{"formula": "monoclinic Sn7Au2Ni4", "sg": "C2/m", "case": "(001)-oriented surface, 8.2 Å thin film", "xc": "r²SCAN+rVV10", "remark": "doubtful: it includes the strain energy of another functional's geometry", "surface energy [J/m2]": 1.26}
{"formula": "monoclinic Sn2Pb3Se2Te3", "sg": "C2/m", "case": "(110)-oriented surface, 8.3 Å thin film", "xc": "LDA", "ionization energy [eV]": 4.84}
{"formula": "trigonal Cd2SSe", "sg": "P3m1", "xc": "PBE0@PBE", "theoretical widest gap near the Fermi level [eV]": 2.253, "theoretical gap between filled and empty levels [eV]": 2.253}
{"formula": "monoclinic Hg4Ag5P8Cl5", "sg": "C2/m", "case": "V_Ag⁰ (3-fold site), relative to the pure elements, supercell of 44 atoms", "xc": "LDA", "remark": "doubtful: it includes the strain energy of another functional's geometry", "formation energy [eV]": 1.21}